Computed values

Fe2Pt (C2/m) (under 6 GPa pressure) was studied in MGGAC, where its magnetic moment per atom equals 2.06 μB per atom.
Mo4MnGaSe8 (F-43m) (-1% biaxial strain in the (111) plane) was studied in DFT-PBEsol, where its magnetic moment per atom equals 0.29 μB per atom.
CoFe3PtNi (Pm) was studied in DFT-PBEsol, where its magnetic moment per atom equals 1.75 μB per atom.
InCr4NiSe8 (F-43m) was studied in BEEF-vdW (remark: doubtful), where its magnetic moment per atom equals 0.78 μB per atom.